{"formula": "reaction Sc(MeCp)3* → Sc(MeCp)2* + (MeCp)* on Al/Sc-terminated Al3Sc(111) precovered with 3.4 C2H5 per nm²", "case": "surface cell area 2.03 nm²", "xc": "r²SCAN+rVV10//rev-vdW-DF2", "remark": "the same calculation in rev-vdW-DF2 missed its lab check on clean surfaces' barriers; the surface itself rearranges; the layer rearranges into a higher form than its reference, and a lower one may exist; the barrier may be too high, as the path starts above the reactants' lowest state; only an estimate, as no saddle converged", "activation barrier from the adsorbed reactant [eV]": 1.33}
{"formula": "hexagonal elemental ruthenium", "sg": "P63/mmc", "case": "Mn impurity on the (0001) surface, (01-19) vicinal, no reconstruction, terraces averaging 10.5 Å in width separated by alternating A- and B-type steps, for the close-packed A-step with a square microfacet, coverage of one Mn per 8.1 Å of step", "xc": "r²SCAN+rVV10 on rescaled PBEsol geometries", "remark": "this method missed its lab check; a single point with large forces left, so relaxing it would change the energy; the sites may be in unlike magnetic states; this functional magnetizes the slab", "binding energy to the step (from its best terrace site to its best step site, positive if it gathers at steps) [eV]": 0.31, "change in the step energy per length (on moving the Mn from the terrace to the step) [meV/Å]": -38, "log10 of the ratio of its best step site's occupancy to its best terrace site's (dilute Boltzmann estimate at 25 °C)": 5.2, "log10 of the ratio of its best step site's occupancy to its best terrace site's (dilute Boltzmann estimate at 200 °C)": 3.3, "log10 of the ratio of its best step site's occupancy to its best terrace site's (dilute Boltzmann estimate at 400 °C)": 2.3}